DFT results

r2SCAN+rVV10 run on C8H20N14Ni (space group P-1) finished: C11 = 43.1 GPa, C12 = 28.7 GPa, C13 = 15.4 GPa, C22 = 46.7 GPa, C23 = 14.6 GPa, C33 = 25.6 GPa
r2SCAN+rVV10 run on C6H14CuN4O12 (space group P-1, no. 2) finished: C24 = -3.5 GPa, C25 = 0.4 GPa, C26 = -11.8 GPa, C34 = -19.7 GPa, C35 = -2.2 GPa, C36 = -8.9 GPa
r2SCAN run on LaCu3Ga2 (space group Cmmm, no. 65) finished: C44 = 64.8 GPa, C55 = 49.8 GPa, C66 = 43.3 GPa
r2SCAN run on Y2NiSn3 (space group Cm, no. 8) finished: C11 = 130 GPa, C12 = 63.3 GPa, C13 = 37.8 GPa, C22 = 128 GPa, C23 = 61.2 GPa, C33 = 124 GPa
r2SCAN+rVV10 run on Ba3Cd2As4 (space group C2/m, no. 12) finished: C11 = 88.6 GPa, C12 = 25.7 GPa, C13 = 22.2 GPa, C22 = 82.4 GPa, C23 = 37.7 GPa, C33 = 75.0 GPa
r2SCAN run on TiSn2V2S6 (space group C2/m, no. 12) finished: C46 = -2.7 GPa
r2SCAN run on W3Mo (space group Cm, no. 8) finished: C46 = 0.0 GPa
r2SCAN run on Y3Cu3Al8 (space group Immm, no. 71) finished: C11 = 180 GPa, C12 = 64.4 GPa, C13 = 48.1 GPa, C22 = 117 GPa, C23 = 60.0 GPa, C33 = 163 GPa